DFT results

Scandium diffusion by exchange with a vacancy in RuAl [Pm-3m, no. 221] (Sc_Ru + V_Ru start, lowest-energy pair with Sc on the Al site, rich limits from the elemental phases or spontaneous vacancy formation, competing phases ignored) was studied in PBEsol on r2SCAN geometries (remark: the same calculation in r2SCAN missed its lab check; an upper bound; diffusion in real samples may be far faster), where its activation energy of diffusion with equilibrium vacancies, Ru-rich equals 3.90 eV and its activation energy of diffusion with equilibrium vacancies, Al-rich equals 2.64 eV.

Within optB86b-vdW on r2SCAN geometries, Os migration by the vacancy mechanism in TiSi2 [Cmcm] (on Ti's site, paired with a vacancy of Ti, axes a < c < b, rich limits set by the pure elements or spontaneous vacancies, ignoring other compounds) (remark: the same calculation in r2SCAN missed its lab check; an upper bound; diffusion in real samples may be far faster) is found to have an activation energy of diffusion with equilibrium vacancies, Ti-rich of 6.77 eV and an activation energy of diffusion with equilibrium vacancies, Si-rich of 5.08 eV.

Within DFT (r2SCAN), osmium diffusion by exchange with a vacancy in TaC [Fm-3m, no. 225] (C-site species + V_C pair, chemical-potential range cut off by elemental precipitation or spontaneous vacancies, stability against other compounds not imposed) (remark: this method missed its lab check; diffusion in real samples may be far faster) is found to have an activation energy of diffusion with equilibrium vacancies, Ta-rich of 2.59 eV and an activation energy of diffusion with equilibrium vacancies, C-rich of 3.22 eV.

Within RPBE on r2SCAN geometries, niobium diffusion by exchange with a vacancy in Re [P63/mmc, no. 194] (occupying the Re lattice site, associated with a missing Re atom) (remark: the same calculation in r2SCAN missed its lab check on differences between solutes) is found to have an intrinsic diffusion activation energy (equilibrium vacancies) of 4.41 eV and a Q at fixed vacancy concentration of 1.28 eV.

Vanadium diffusion by exchange with a vacancy in TaN [P-62m, no. 189] (Ta-site species + V_Ta pair, chemical-potential range cut off by elemental precipitation or spontaneous vacancies, stability against other compounds not imposed) was studied in optB86b-vdW on r2SCAN geometries (remark: the same calculation in r2SCAN missed its lab check; may not be converged with the cell's size; diffusion in real samples may be far faster), where its activation energy of diffusion with equilibrium vacancies, Ta-rich equals 6.71 eV and its activation energy of diffusion with equilibrium vacancies, N-rich equals 4.03 eV.

Within RPBE on r2SCAN geometries, gallium diffusion by exchange with a vacancy in Ti5Si3 [P63/mcm, no. 193] (Ti-site species + V_Ti pair, chemical-potential range cut off by elemental precipitation or spontaneous vacancies, stability against other compounds not imposed) (remark: the same calculation in r2SCAN missed its lab check; an upper bound; diffusion in real samples may be far faster) is found to have an activation energy of diffusion with equilibrium vacancies, Ti-rich of 4.68 eV and an activation energy of diffusion with equilibrium vacancies, Si-rich of 3.48 eV.

Lithium diffusion by exchange with a vacancy in MoP [P-6m2, no. 187] (Mo-site species + V_Mo pair, chemical-potential range cut off by elemental precipitation or spontaneous vacancies, stability against other compounds not imposed) was studied in RPBE on r2SCAN geometries (remark: the same calculation in r2SCAN missed its lab check; a structure wasn't relaxed in its final electronic state; a saddle isn't fully relaxed; diffusion in real samples may be far faster), where its activation energy of diffusion with equilibrium vacancies, Mo-rich equals 5.68 eV and its activation energy of diffusion with equilibrium vacancies, P-rich equals 4.42 eV.

Cadmium diffusion by exchange with a vacancy in V2N [P-31m, no. 162] (at a V lattice site with a paired V vacancy, rich limits bounded by the pure elements or by spontaneously forming vacancies, no competing compounds included) was studied in optB86b-vdW on r2SCAN geometries (remark: the same calculation in r2SCAN missed its lab check; diffusion in real samples may be far faster), where its activation energy of diffusion with equilibrium vacancies, V-rich equals 5.13 eV and its activation energy of diffusion with equilibrium vacancies, N-rich equals 3.48 eV.

Within DFT (r2SCAN), silver diffusion by exchange with a vacancy in Nb [Im-3m, no. 229] (occupying the Nb lattice site, associated with a missing Nb atom) (remark: this method missed its lab check on differences between solutes) is found to have an intrinsic diffusion activation energy (equilibrium vacancies) of 3.50 eV and a Q at fixed vacancy concentration of 0.71 eV.

Within PBEsol on r2SCAN geometries, palladium diffusion by exchange with a vacancy in Ti2AlC [P63/mmc, no. 194] (occupying the Al lattice site, associated with a missing Al atom) (remark: the same calculation in r2SCAN missed its lab check; diffusion in real samples may be far faster) is found to have an activation energy of diffusion with equilibrium vacancies, referenced to bulk Al of 3.75 eV.

Within RPBE on r2SCAN geometries, niobium diffusion by exchange with a vacancy in ZrSi2 [Cmcm, no. 63] (substitutional on the Zr site, bound to V_Zr, lattice parameters c < a < b, chemical-potential bounds set by elemental phases or spontaneous vacancies, no competing compounds) (remark: the same calculation in r2SCAN missed its lab check; diffusion in real samples may be far faster) is found to have an activation energy of diffusion with equilibrium vacancies, Zr-rich of 7.84 eV and an activation energy of diffusion with equilibrium vacancies, Si-rich of 6.19 eV.

K migration by the vacancy mechanism in TiC [Fm-3m] (on Ti's site, paired with a vacancy of Ti, rich limits set by the pure elements or spontaneous vacancies, ignoring other compounds) was studied in PBEsol on r2SCAN geometries (remark: the same calculation in r2SCAN missed its lab check; an upper bound; a lower path may be missing; diffusion in real samples may be far faster), where its activation energy of diffusion with equilibrium vacancies, Ti-rich equals 5.75 eV and its activation energy of diffusion with equilibrium vacancies, C-rich equals 5.08 eV.